Computed values

We ran PBEsol on HSE06 geometries on a defect pair of aluminum-site magnesium and aluminum-site lanthanum in corundum (Al₂O₃) (charge 0, spin 1/2, about C1 symmetry, nucleus: La with 10 O at 2.14 to 3.01 Å, part of the defect, 4.1 Å from the atom with the most spin) and found that its ∫(ρ↑ − ρ↓) dV over the atom's Voronoi cell is 0.044 electrons.
When silicon-site rhodium in 4H-SiC (4H polytype, charge 0, spin 1/2, on the hexagonal site of Si, about Cs symmetry, nucleus: Si with 4 C at 1.86 to 1.88 Å, 3.12 Å from the atom with the most spin) is calculated with PBEsol on HSE06 geometries, the ∫(ρ↑ − ρ↓) dV over the atom's Voronoi cell is 0.028 electrons.
We ran DD-PBE0 on HSE06 geometries on titanium-site ruthenium in rutile (TiO₂) (charge 0, spin 1, about D2h symmetry, nucleus: Ru with 6 O at 1.94 to 2.00 Å, part of the defect and with the most spin) and found that its ∫(ρ↑ − ρ↓) dV over the atom's Voronoi cell is 1.440 electrons.
We ran HSE on the rhodium interstitial in β-Si₃N₄ (charge 0, spin 1/2, about C1 symmetry, nucleus: Si with 4 N at 1.73 to 1.75 Å, 2.72 Å from the atom with the most spin) and found that its ∫(ρ↑ − ρ↓) dV over the atom's Voronoi cell is -0.003 electrons and its spin-up minus spin-down p occupation in the atom's PAW sphere is -0.002 electrons.
When a defect pair of gallium-site zinc and gallium-site cadmium in zinc-blende GaP (charge -1, spin 1/2, about Cs symmetry, nucleus: P with 3 Ga at 2.33 to 2.35 Å and 1 Cd at 2.51 Å, 4.07 Å from the atom with the most spin) is calculated with HSE, the ∫(ρ↑ − ρ↓) dV over the atom's Voronoi cell is 0.088 electrons, the atomic s spin population ρs (PAW sphere) is 0.003 electrons and the spin-up minus spin-down p occupation in the atom's PAW sphere is 0.053 electrons.
We ran r2SCAN on HSE06 geometries on a defect pair of hafnium-site tin and hafnium-site barium in monoclinic HfO₂ (charge -1, spin 1/2, about C1 symmetry, nucleus: Hf with 7 O at 1.98 to 2.34 Å, 2.23 Å from the atom with the most spin) and found that its ∫(ρ↑ − ρ↓) dV over the atom's Voronoi cell is -0.012 electrons.
When N on C's site next to S on C's site in C (Fd-3m) (charge +2, spin 1/2, about C3v symmetry, nucleus: C with 4 C at 1.53 to 1.55 Å, 3.17 Å from the atom with the most spin, mean of 6 alike) is calculated with r2SCAN on HSE06 geometries, the ∫(ρ↑ − ρ↓) dV over the atom's Voronoi cell is 0.006 electrons.
When a defect pair of arsenic-site sulfur and a gallium antisite on the arsenic site in zinc-blende GaAs (F4̄3m, No. 216) (charge 0, spin 1/2, about C1 symmetry, nucleus: As with 4 Ga at 2.45 to 2.49 Å, 3.94 Å from the atom with the most spin) is calculated with HSE (remark: sensitive to the k-mesh), the ∫(ρ↑ − ρ↓) dV over the atom's Voronoi cell is 0.065 electrons, the atomic s spin population ρs (PAW sphere) is 0.003 electrons, the spin-up minus spin-down p occupation in the atom's PAW sphere is 0.033 electrons and the integrated d spin density inside the atomic PAW sphere is 0.001 electrons.
We ran r2SCAN on HSE06 geometries on a defect pair of tellurium at a substitutional site and sulfur at a substitutional site in diamond cubic Si (Fd3̄m, No. 227) (charge +1, spin 1/2, about Cs symmetry, nucleus: Si with 1 S at 2.29 Å and 3 Si at 2.33 to 2.36 Å, 3.97 Å from the atom with the most spin) (remark: probably depends on the cell's size; sensitive to the k-mesh) and found that its ∫(ρ↑ − ρ↓) dV over the atom's Voronoi cell is 0.074 electrons.
When a defect pair of a missing indium atom and phosphorus-site sulfur in zinc-blende InP (F4̄3m, No. 216) (charge 0, spin 1, about Cs symmetry, nucleus: P with 4 In at 2.56 Å, 4.05 Å from the atom with the most spin, mean of 2 alike) is calculated with DD-PBE0 on HSE06 geometries (remark: the ground state is unsure), the ∫(ρ↑ − ρ↓) dV over the atom's Voronoi cell is 0.046 electrons.
We ran r2SCAN on HSE06 geometries on tin-site yttrium in rutile SnO₂ (P4₂/mnm, No. 136) (charge 0, spin 1/2, about Cs symmetry, nucleus: Sn with 6 O at 2.06 to 2.08 Å, 3.63 Å from the atom with the most spin) and found that its ∫(ρ↑ − ρ↓) dV over the atom's Voronoi cell is -0.001 electrons.
When a defect pair of a silicon antisite on the hafnium site and silicon-site aluminum in HfSiO₄ (I4₁/amd, No. 141) (charge 0, spin 1/2, about C1 symmetry, nucleus: Si with 4 O at 1.57 to 1.64 Å, 2.77 Å from the atom with the most spin) is calculated with DD-PBE0 on HSE06 geometries (remark: a lower, rearranged state exists), the ∫(ρ↑ − ρ↓) dV over the atom's Voronoi cell is -0.004 electrons.
We ran PBEsol on HSE06 geometries on zirconium-site vanadium in baddeleyite (ZrO₂) (charge 0, spin 1/2, about C1 symmetry, nucleus: Zr with 7 O at 2.04 to 2.29 Å, 3.15 Å from the atom with the most spin) and found that its ∫(ρ↑ − ρ↓) dV over the atom's Voronoi cell is 0.004 electrons.
When silicon-site technetium in zinc-blende SiGe (F4̄3m, No. 216) (an ordered alloy, charge 0, spin 1/2, about D2d symmetry, nucleus: Si with 4 Ge at 2.40 Å, 7.84 Å from the atom with the most spin, mean of 4 alike) is calculated with HSE, the ∫(ρ↑ − ρ↓) dV over the atom's Voronoi cell is 0.001 electrons.
When a defect pair of zirconium-site yttrium and oxygen-site nitrogen in HfZrO₄ (Pc, No. 7) (polar orthorhombic phase, Hf and Zr in alternate (001) planes, charge +3, spin 1/2, on the O site with 1 Hf and 2 Zr at a mean 2.11 Å, about C1 symmetry, nucleus: Hf with 6 O at 1.98 to 2.24 Å and 1 N at 2.25 Å, 2.25 Å from the atom with the most spin) is calculated with DD-PBE0 on HSE06 geometries, the ∫(ρ↑ − ρ↓) dV over the atom's Voronoi cell is 0.016 electrons.
When a defect pair of the hydrogen interstitial and aluminum-site zirconium in 2H-AlN (charge +1, spin 1/2, about Cs symmetry, nucleus: Zr with 5 N at 2.04 to 2.90 Å and 1 H at 2.09 Å, part of the defect, 2.09 Å from the atom with the most spin) is calculated with DD-PBE0 on HSE06 geometries (remark: this charge is never the stable one), the ∫(ρ↑ − ρ↓) dV over the atom's Voronoi cell is 0.019 electrons.
When a defect pair of lanthanum-site silicon and lanthanum-site germanium in hexagonal La₂O₃ (P3̄m1, No. 164) (charge +1, spin 1/2, about C1 symmetry, nucleus: Si with 4 O at 1.64 to 1.67 Å and 2 La at 3.24 to 3.25 Å, part of the defect, 3.73 Å from the atom with the most spin) is calculated with PBEsol on HSE06 geometries (remark: this charge is never the stable one), the ∫(ρ↑ − ρ↓) dV over the atom's Voronoi cell is 0.002 electrons.
We ran DD-PBE0 on HSE06 geometries on titanium-site ruthenium in antiferrodistortive SrTiO₃ (charge +1, spin 3/2, about C1 symmetry, nucleus: Ti with 6 O at 1.87 to 2.04 Å, 3.93 Å from the atom with the most spin, mean of 3 alike) (remark: some of the distortion may be the host's own) and found that its ∫(ρ↑ − ρ↓) dV over the atom's Voronoi cell is 0.003 electrons.
When a defect pair of silicon-site zirconium and silicon-site boron in α-quartz SiO₂ (P3₂21, No. 154) (charge 0, spin 1/2, about C1 symmetry, nucleus: Si with 4 O at 1.61 to 1.63 Å, 3.9 Å from the atom with the most spin) is calculated with r2SCAN on HSE06 geometries, the ∫(ρ↑ − ρ↓) dV over the atom's Voronoi cell is -0.001 electrons.
When a defect pair of interstitial oxygen and yttrium-site germanium in C-type Y₂O₃ (charge +2, spin 1/2, on the Y site with 6 O at a mean 2.28 Å, about C1 symmetry, nucleus: Y with 6 O at 2.20 to 2.46 Å, 2.35 Å from the atom with the most spin) is calculated with DD-PBE0 on HSE06 geometries, the ∫(ρ↑ − ρ↓) dV over the atom's Voronoi cell is -0.005 electrons.